DFT results

According to rev-vdW-DF2, Cs3Li2CuSeS2 [Pmmn] has an enthalpy of formation of -1.08 eV per atom. According to DFT (r2SCAN), rhombohedral Zr5HgC4 [R-3m, no. 166] (ISPIN = 1) has an enthalpy of formation of -0.87 eV per atom.